Calculated properties

Compound & Case & Functional & Remark & Result \\
\hline
the aqueous cleavage of the Si-Si bond of SiH2(SiH3)-SiH3 (a cluster model of silicon) by HF2⁻ & 1 further explicit water, etchant at 1 mol/L, associative path & DLPNO-CCSD(T)/CBS//B3LYP-D4 plus ωB97M-V/SMD solvation & this method missed its lab check; with so few waters the barrier may be far off & Gibbs energy barrier at 25 °C (largest rise from the reactants or any minimum reached first) 122.7 kJ/mol; log10 of the Eyring rate per bond in s⁻¹ (25 °C, 1 mol/L of etchant) -8.7 \\
Si–N bond cleavage in Si(CH3)(NH2)2-NHSiH3 (SiCN cluster model) by HO2⁻ in aqueous solution with the anion's O–O bond left intact & 3 further explicit waters, etchant at 1 mol/L, associative path & PBE0-D3(BJ)/SMD//B3LYP-D4 & this method missed its lab check; ωB97M-V's Si-N barriers are far below those from measured etch rates & Gibbs energy barrier at 25 °C (largest rise from the reactants or any minimum reached first) 66.2 kJ/mol; log10 of the Eyring rate per bond in s⁻¹ (25 °C, 1 mol/L of etchant) 1.2 \\
F⁻-mediated splitting of Si(OSiH3)F2-OSiH3 (SiO2 model cluster) at its Si–O bond under aqueous conditions & no further explicit waters, etchant at 1 mol/L, associative path & ωB97M-V/SMD//B3LYP-D4 & this method missed its lab check; rough, as its top isn't a saddle; with so few waters the barrier may be far off & Gibbs energy barrier at 25 °C (largest rise from the reactants or any minimum reached first) 121.6 kJ/mol; log10 of the Eyring rate per bond in s⁻¹ (25 °C, 1 mol/L of etchant) -8.5; log10 of the second-order Eyring rate constant per bond in L mol⁻¹ s⁻¹ (25 °C, dilute limit) 7.5 \\
nucleophilic cleavage of the Si–O bond of Si(OH)3–OGa(OH)2(H2O), a molecular model of gallium silicate, by the F⁻ ion in water & 3 further explicit waters, etchant at 1 mol/L, an alternative to the lowest path found, associative path & ωB97M-V/SMD//B3LYP-D4 & this method missed its lab check; the metal has fewer neighbors than in many solids, so may react far more easily than its film; the metal may hold too few waters; forms with a further bridge, which can be much lower, were left out & Gibbs energy barrier at 25 °C (largest rise from the reactants or any minimum reached first) 63.8 kJ/mol \\